Computed values

ωB97M-V//ωB97X-D3(BJ) run on gas-phase oxidative addition NbCp(CO)3 + CH3CH2I → Nb(C2H5)CpI(CO)3 (remark: this method missed its lab check on activation energies; backside and radical paths weren't searched) finished: activation enthalpy at 298 K (from separated reactants, singlet path) = 29.3 kJ/mol
rev-vdW-DF2 run on Si_Mo with an adjacent S vacancy in freestanding single-layer 2H-MoS2 (remark: such values missed their lab check) finished: transition level above valence band (-1/-2) = 2.20 eV, transition level below conduction band (-1/-2) = -0.47 eV, transition level relative to the vacuum level (-1/-2) = -3.96 eV
rev-vdW-DF2//r2SCAN+rVV10 run on amorphous ZrF4, reaction Zr* + 4 F* + 3 H2(g) → Zr vacancy + ZrH3F(g) + 3 HF(g) at a top Zr atom (originally bonded to 6 F), 1.39 nm² cell (remark: r2SCAN+rVV10 missed its lab check on which materials etch; one site of one small amorphous model) finished: overall reaction energy per atom removed = 9.39 eV
r2SCAN run on HZO (Pc), native oxygen interstitial (O_i), spin-polarized, total moment 0 μB at charge state +2 and 1 μB at charge state +1, not the lowest-energy structure but a metastable one at charge state +1 (remark: one charge is never the lowest (negative U); such energies were too low in their lab check) finished: vertical emission energy if radiative (electron capture at charge +2) = 0.59 eV
ωB97M-V/SMD//B3LYP-D4 run on intermediate 2 of the F⁻-induced Si-Ge bond cleavage of Si(GeH3)(OH)2-GeH3, a cluster model of SiGe, in water, 4 further explicit waters, etchant at 1 mol/L, associative path; at this point: with the bond broken and a new group on the center finished: intrinsic atomic orbital charge on the central Si = 1.60 e, intrinsic atomic orbital charge on the leaving Ge = -0.36 e, Si-F Wiberg bond order (new bond) = 0.61
PBEsol on HSE06 geometries run on α-quartz GeO2 (P3121), Al on Ge's site next to a vacancy of O, charge 0, spin 1/2, about C1 symmetry, nucleus: O with 2 Ge at 1.74 to 1.78 Å, 1.78 Å from the atom with the most spin finished: isotropic ¹⁷O hyperfine coupling a = -23.4 MHz, axial ¹⁷O hyperfine coupling b (A∥ = a + 2b) = -22.2 MHz, net spin on the atom (in its Voronoi cell) = 0.132 electrons
r2SCAN on HSE06 geometries run on ZrSiO4 (I41/amd), interstitial H next to interstitial H, charge +1, spin 1/2, about C1 symmetry, nucleus: O with 1 Si at 1.61 Å and 2 Zr at 2.17 to 2.20 Å, 2.17 Å from the atom with the most spin (remark: this charge is never the stable one) finished: net spin on the atom (in its Voronoi cell) = 0.044 electrons
r2SCAN+rVV10 run on (NH2 + H)/Si(100)-(2×1) (one pair per dimer, all NH2 on one side of the row), In atom (in C2H6In; bonded to 2 C, and to 2 N of the surface) of the adsorbed product of the step N-H* + InMe3 → N-InMe2* + CH4, surface coverage 0.85 nm⁻² (remark: the product may have lower forms) finished: shortest bond length In-C = 2.16 Å, longest bond length In-C = 2.17 Å, shortest bond length In-N (to the surface) = 2.14 Å, longest bond length In-N (to the surface) = 2.44 Å, height above the adsorbate-free surface's top heavy atom = 1.3 Å
r2SCAN run on amorphous mixed oxide of indium, gallium and zinc in the atomic proportions 1:1:4, Ga atom (bonded to 4 O; 3.94 Å from the defect) at interstitial H (charge -1; as a hydroxyl; nearest metals Zn at 2.3 Å, Zn at 2.5 Å, Zn at 2.5 Å, Zn at 2.6 Å and Zn at 2.9 Å) (remark: such values missed their lab check; a learned potential made the glass; metals trap two of the electrons, and in HSE06 such forms are almost never as stable as charge +1; includes a lasting rearrangement of the glass) finished: quadrupole coupling C_Q of ⁷¹Ga = 19.3 MHz, field-gradient asymmetry η = 0.22
HSE06 on r2SCAN geometries run on amorphous In-Ga-O with In:Ga = 1:5, O atom (neighbours Ga at 1.86 Å (which has 4 O), Ga at 1.91 Å (4 O), Ga at 1.94 Å (4 O); 2.72 Å from the defect) at an O vacancy with one H 3.0 Å away (charge -1; as H on metal; the missing O was bonded to 3 Ga; the metals nearest to the vacant site are Ga at 1.4 Å, Ga at 1.7 Å, Ga at 2.2 Å, Ga at 3.5 Å and Ga at 3.5 Å) (remark: such values missed their lab check; a learned potential made the glass; metals trap two of the electrons, and in HSE06 such forms are almost never as stable as charge +1; includes a lasting rearrangement of the glass) finished: quadrupole coupling C_Q of ¹⁷O = 6.72 MHz, field-gradient asymmetry η = 0.21
r2SCAN with a full core hole run on amorphous In-Zn oxide (In:Zn = 2:1), O atom (neighbours In at 2.08 Å (which has 5 O), In at 2.18 Å (5 O), In at 2.24 Å (6 O), In at 2.53 Å (6 O); 1.98 Å from the defect) at an O vacancy (charge +2; the missing O was bonded to 3 In; nearest metals In at 2.0 Å, In at 2.0 Å, In at 2.2 Å, In at 3.4 Å and In at 3.4 Å) (remark: such values missed their lab check; a learned potential made the glass) finished: shift of the onset of the O K-edge absorption (relative to the same atom without the defect) = 0.04 eV, shift of the centroid of the O K-edge absorption (relative to the same atom without the defect) = -0.39 eV
r2SCAN + harmonic transition-state theory run on an O vacancy near the interface of Al-doped HfO2/SiO2 on Si(001), 0.2 Å into the amorphous HfO2 from interface 3, the second interface of SiO2 with HfO2, total charge +1, reaction: H in the O vacancy → the vacancy + H on a nearby anion (remark: one path at one site in one model; an end point may not be fully relaxed; the products have a lower arrangement; only H's modes are counted; no tunnelling; not checked against measurements) finished: kinetic isotope effect on the reverse rate, hydrogen over deuterium (at 125 °C) = 4.3, kinetic isotope effect on the reverse rate, hydrogen over deuterium (at 400 °C) = 2.6
binary-encounter-Bethe (BEB) theory on Hartree-Fock orbitals with an ωB97M-V threshold run on gaseous InMe3(NMe3), name: trimethyl(trimethylamine)indium (remark: this method missed its lab check) finished: peak total electron-impact ionization cross section = 23.9 Å²
r2SCAN+rVV10 with HSE06 band edges run on γ-InSe (R3m), interstitial Au, in the growth that favours it most, with chemical potentials relative to the elements of 0 eV for Au (remark: a lower state may be missing; the defect may not keep this charge in a larger cell; not checked against measurements) finished: formation energy with Fermi level at valence band top (charge +2) = 1.44 eV
TASK on r2SCAN+rVV10 geometries run on Ti-substituted 2H-MoTe2 (P63/mmc, 4.17% of Mo replaced, N_Ti = 5.4×10²⁰ cm⁻³), bulk, supercell with neutral dopants, fixed undoped r2SCAN+rVV10 lattice, Wyckoff site symmetry mm2, spin-orbit coupling omitted (remark: not checked against measurements; another form is close in energy, and other methods may prefer it) finished: energy of the conduction valley at K relative to the band edge (undoped host) = 0.027 eV, change on doping in the energy of the conduction valley at K relative to the band edge = 0.025 eV, depth of the valence valley at K below the valence band edge (undoped host) = 0.038 eV, change on doping in the depth of the valence valley at K below the valence band edge = -0.033 eV
RPBE on rescaled r2SCAN geometries run on excess hydrogen atom in a-Ti42C17N41, averaged over structural models, ZPE neglected (remark: not checked against measurements; for H in metallic glasses such barriers are mostly above the measured ones; a learned potential made the glass) finished: activation energy of permeation (per atom, from H2 gas) = 1.16 eV, activation energy of diffusion = 1.49 eV
r2SCAN run on α-cristobalite SiO2(101) with 4.9 Cl per nm², recoil ejection of SiCl from the surface, kick along the outward normal to the group SiCl as a whole, which has 3 Si-O bonds to the surface and whose Si lies 1.88 Å below the highest atom, 1.63 nm² cell at 0 K (remark: not checked against measurements) finished: frozen-atom removal energy (to take neutral SiCl far away with every atom frozen) = 15.79 eV
RPBE//rev-vdW-DF2 run on BH3 adsorbed on the (211) face of rhodium with an existing adlayer of 1.7 acac/nm², 1.78 nm² cell, acac: acetylacetonate (remark: the same calculation in rev-vdW-DF2 missed its lab check on clean surfaces) finished: adsorption energy (negative if bound) = -2.07 eV
HSE06 + transition-state theory with r2SCAN prefactors run on interstitial O2 molecule in amorphous In-Ga-Zn oxide (In:Ga:Zn = 1:3:6), averaged over sites lining the voids (remark: a learned potential made the glass; not checked against measurements; only 4 of 8 sites gave a value; it may sooner change its charge at most sites; a lower hop is often missed; one hop doesn't show how mobile it is) finished: log10 of the lowest-barrier hop's rate per second (charge 0, O2 moves to another place, at 100 °C) = -14.9, log10 of the lowest-barrier hop's rate per second (charge 0, O2 moves to another place, at 250 °C) = -7.4, log10 of the lowest-barrier hop's rate per second (charge 0, O2 moves to another place, at 400 °C) = -3.2
r2SCAN on HSE06 geometries run on hafnium silicate (I41/amd), cobalt on the hafnium site (Co_Hf), charge 0, spin 5/2, about Cs symmetry, nucleus: Co with 6 O at 1.98 to 2.12 Å, part of the defect and with the most spin finished: net spin on the atom (in its Voronoi cell) = 3.161 electrons
r2SCAN+rVV10 run on fluorinated bixbyite In2O3(111), with 3.4 F per nm², reaction In* + 3 F* + 3 H2O(g) → In vacancy + In(OH)3(g) + 3 HF(g) at a top In atom (originally bonded to 3 O and 3 F), 1.78 nm² cell (remark: this method missed its lab check on which materials etch) finished: overall reaction energy per atom removed = 7.54 eV
optB88-vdW//rev-vdW-DF2 run on AlH3(N(CH3)3) adsorbed on Al/Sc-terminated Al3Sc(111) precovered with 3.0 (Cp) per nm², supercell area of 2.03 nm² (remark: the same calculation in rev-vdW-DF2 missed its lab check on clean surfaces; the surface itself rearranges; may include a further rebuilding of the surface) finished: adsorption energy (negative if bound) = -1.40 eV
r2SCAN run on rhodium aluminide (Pm-3m), dissolved Co, rich limits from the elemental reference phases or the onset of spontaneous vacancy formation, neglecting secondary compound phases (remark: this method missed its lab check) finished: equilibrium activation energy of diffusion by Al vacancies, from its most stable site (Rh-rich) = 2.58 eV, equilibrium activation energy of diffusion by Al vacancies, from its most stable site (Al-rich) = 6.68 eV
BEEF-vdW on rev-vdW-DF2 geometries run on bare (0001) surface of α-Al2O3, ordered monolayer of the carboxylic acid C7H5F9O2 (R-COOH → RCOO* + H*, R = 1H,1H,2H,2H-perfluorohexyl, H* on a surface anion) (remark: not checked against measurements; a small difference, which magnifies errors; at one density or more, includes a rearrangement of the surface) finished: reaction energy per added molecule (on going from 2.56 to 3.41 per nm², negative if favourable) = -2.9 eV
PBEsol on HSE06 geometries run on cubic diamond (carbon), substitutional nickel atom (Ni_C), charge +1, spin 1/2, about C2v symmetry, nucleus: Ni with 4 C at 1.75 to 1.78 Å, part of the defect and with the most spin finished: net spin on the atom (in its Voronoi cell) = 0.303 electrons
harmonic transition-state theory on RPBE//rev-vdW-DF2 run on reaction Al(MeCp)(CH3)2* → Al(MeCp)(CH3)* + CH3* on Al-terminated D023-ZrAl3(110) (remark: no saddle was found on the path) finished: log10 of the forward rate constant in s⁻¹ (200 °C) = 13.0, log10 of the forward rate constant in s⁻¹ (300 °C) = 13.1, log10 of the forward rate constant in s⁻¹ (400 °C) = 13.1, log10 of the backward rate constant in s⁻¹ (300 °C, per site at unit coverages) = 8.5, log10 of the reaction probability per collision from the gas (300 °C) = -5.5
LAK on r2SCAN geometries run on amorphous In-Ga-O with In:Ga = 1:1, Ga atom (bonded to 4 O at 1.83 to 1.95 Å), no defects, quench #5 (remark: such values missed their lab check; a learned potential made the glass) finished: quadrupole coupling C_Q of ⁷¹Ga = -26.3 MHz
r2SCAN on r2SCAN+rVV10 geometries run on bare Ir(111) surface, surface Ir atom (bonded to 9 Ir, and to C and W of the adsorbate; 0.2 Å above the adsorbate-free surface's top heavy atom; one of 2 alike) beside the adsorbed product of the step W(CO)6 → W(CO)5* + CO*, surface coverage 0.98 nm⁻² (remark: the product may have lower forms) finished: Bader charge of Ir (ground state) = -0.05 e, Bader charge of Ir (with the core hole, counting its charge) = -0.19 e
r2SCAN+rVV10 on rescaled rev-vdW-DF2 geometries run on one substitutional Mg at a first-layer Si site on Si/Ti-terminated TiSi2(131) (C54 structure), axis convention a < b < c, Mg relaxes away from the substitutional site (remark: the same calculation in rev-vdW-DF2 missed its lab check on pure metals) finished: substitution energy (Mg taken from solid Mg, Si returned to solid Si) = 0.71 eV, segregation energy (from the like site 4.6 Å deep, negative if this site is favored) = -0.88 eV
RPBE//r2SCAN+rVV10 run on H/Si0.5Ge0.5(100)-(2×1) at a coverage of one H on each dimer atom, etch step F2(g) → 2 F (together on its neighbour Si), with the surface's Si-Si and Si-Ge parted, and Si-Ge formed (the first reaction of F2 near the Si-Si back bond of (*Ge)(*GeH)(*Si)SiH), near the site: one Si that starts bonded to Si at 2.36, Si at 2.36, Si at 2.39 and Ge at 2.41 Å, 1.22 nm² cell (remark: not checked against measurements; one random arrangement of the alloy) finished: reaction energy (from the separated reactants to the product) = -4.89 eV
optB88-vdW on rev-vdW-DF2 geometries run on clean aluminum (111) surface, ordered monolayer of the phosphonic acid C12H27O3P (R-PO(OH)2 → RPO3H* + ½ H2, R = dodecyl), 4.15 molecules/nm², 2 per cell (remark: not checked against measurements; noisy by about 0.05 eV) finished: work function of the uncoated surface = 4.21 eV
one-shot HSE06 on r2SCAN+rVV10 orbitals and geometries run on substrate-free ZrO2 film 6 cation layers thick, cut parallel to the (100) plane of the antipolar Pbca crystal, Miller indices referred to a 10.1 × 5.3 × 5.1 Å cell, 2 H2O adsorbed per 27 Å² surface cell on each side (remark: the same calculation in r2SCAN+rVV10 missed its lab check; the bare film is only metastable) finished: energy change from the bare film (per H2O taken up, negative if favorable) = -1.494 eV